Calculated properties

At the LAK on r2SCAN geometries level, an O atom (bonded to 3 In and 1 Zn; 2.79 Å from the defect) at an O vacancy (charge +2; the missing O was bonded to 3 In and 1 Zn; nearest metals Zn at 2.5 Å, In at 2.6 Å, In at 2.7 Å, In at 2.7 Å and In at 3.0 Å) in a-InZnO (In:Zn = 5:1) (remark: such values missed their lab check; a learned potential made the glass; the sign means little, as η is near 1) shows a quadrupole coupling C_Q of ¹⁷O of 1.13 MHz.